Computed values

According to r²SCAN+rVV10, the reaction Ru(tmm)(CO)3 → Ru(tmm)(CO)2* + CO (Ru(tmm)(CO)3 = tricarbonyl(trimethylenemethane)ruthenium) at a full inhibitor layer of (dimethylamino)trimethylsilane (bound by SiMe3(NMe2) → SiMe3(NMe2)*; 0.9 per nm²) on a-Al2O3 (F coverage: 7.2 nm⁻²) (1.11 nm² cell) (remark: one patch of a glass that a learned potential made; the slab has a lower form) has a Bader partial charge on the reacting F atom in the transition-state structure of -0.88 e, a Bader partial charge on the reacting Ru atom in the transition-state structure of 0.87 e and a Bader partial charge on the reacting C atom in the transition-state structure of 1.17 e.

At the HSE06-D3(BJ)//r²SCAN+rVV10 level, the reaction Ru(EtCp)* + H2 → RuH* + EtCpH on a-HfO2 (6.7 OH/nm²) bearing O-Ru(EtCp)* formed by O-H* + Ru(EtCp)(dmpd) → O-Ru(EtCp)* + Hdmpd (1.19 nm² cell) (remark: not checked against measurements; from a constrained structure, not a true saddle; one patch of a glass that a learned potential made; the reference surface relaxed to a lower form) shows a surface reaction barrier starting from the adsorbed state of 0.79 eV and a TS energy relative to separated reactants of 0.56 eV.

At the optB88-vdW//r²SCAN+rVV10 level, the reaction MoCl5 → MoCl4* + Cl* at a full inhibitor layer of acetylacetone (enol) (bound by Hacac + OH* → C5H7O2* + H2O; 3.0 per nm²) on hydroxylated (-111) surface of monoclinic ZrO2, with 4.5 bridging OH groups per nm² (1.33 nm² cell) (remark: not checked against measurements; the inhibitors move aside, over an unknown barrier; the top may be a constrained point on the way into the layer) shows a TS energy relative to separated reactants of 0.92 eV and a ΔE_TS, inhibited minus uninhibited surface, each at its best site of 3.65 eV.

According to transition-state theory on optB88-vdW//r²SCAN+rVV10, the reaction O-H* + LaCp3 → O-La(C5H5)2* + CpH (LaCp3 = tris(cyclopentadienyl)lanthanum) at a full inhibitor layer of (dimethylamino)trimethylsilane (bound by SiMe3(NMe2) + H* → SiC3H9* + C2H7N; 2.8 per nm²), less one molecule per cell, on amorphous SiO2 with 4.1 OH per 100 Å² of surface (1.45 nm² cell, gas at 10 Pa) (remark: not checked against measurements; one patch of a glass that a learned potential made; the slab has a lower form; with estimated vibrations) has a base-10 logarithm of the per-site net rate in s⁻¹ at 150 °C, assuming no competing reactions of 4.1, a base-10 logarithm of the per-site net rate in s⁻¹ at 250 °C, assuming no competing reactions of 3.8 and a base-10 logarithm of the per-site net rate in s⁻¹ at 350 °C, assuming no competing reactions of 3.0.

According to transition-state theory on optB88-vdW//r²SCAN+rVV10, the reaction [C8H17S]* + Ru(tmm)(CO)3 → [C8H17S]Ru(tmm)(CO)2* + CO (Ru(tmm)(CO)3 = tricarbonyl(trimethylenemethane)ruthenium) at a full inhibitor layer of 1-octanethiol (bound by OctSH → C8H17S* + ½ H2; 6.1 per nm²) on clean (111) surface of copper (1.48 nm² cell, gas at 10 Pa) (remark: not checked against measurements; from a constrained structure, not a true saddle; the final products' energy is unknown; with estimated vibrations) has a base-10 logarithm of the per-site net rate in s⁻¹ at 150 °C, assuming no competing reactions of -108.6, a base-10 logarithm of the per-site net rate in s⁻¹ at 250 °C, assuming no competing reactions of -88.1 and a base-10 logarithm of the per-site net rate in s⁻¹ at 350 °C, assuming no competing reactions of -74.1.

According to transition-state theory on HSE06-D3(BJ)//r²SCAN+rVV10, the reaction O-H* + RuCpEt(CO)2 → O-RuEt(CO)2* + CpH (RuCpEt(CO)2 = dicarbonyl(cyclopentadienyl)(ethyl)ruthenium) on OH-terminated wz-CoO(0001), 5.7 bridge-bonded OH per nm², a model for cobalt's native oxide (1.40 nm² cell, gas at 10 Pa) (remark: r2SCAN+rVV10 missed its lab check on sticking probabilities) has a base-10 logarithm of the per-site net rate in s⁻¹ at 150 °C, assuming no competing reactions of -14.1, a base-10 logarithm of the per-site net rate in s⁻¹ at 250 °C, assuming no competing reactions of -11.8, a base-10 logarithm of the per-site net rate in s⁻¹ at 350 °C, assuming no competing reactions of -10.2 and a base-10 logarithm of the per-site net rate in s⁻¹ at 450 °C, assuming no competing reactions of -9.0.

At the r²SCAN+rVV10 level, the reaction ZnEt2 → ZnEt* + Et* (ZnEt2 = diethylzinc) at a full inhibitor layer of aniline (bound by aniline → C6H6N* + ½ H2; 4.5 per nm²) on clean TiN(100) (1.78 nm² cell) shows a Bader partial charge on the reacting Zn atom in the transition-state structure of 0.95 e and a Bader partial charge on the reacting C atom in the transition-state structure of -0.42 e.

According to rev-vdW-DF2//r²SCAN+rVV10, tricarbonyl(trimethylenemethane)ruthenium adsorbed on a full inhibitor layer of imidazole (bound by imidazole → C3H3N2* + ½ H2; 4.4 per nm²) on clean (0001) surface of ruthenium (1.57 nm² cell) (remark: not checked against measurements) has an energy change on adsorption of the intact molecule (negative if bound) of -0.58 eV.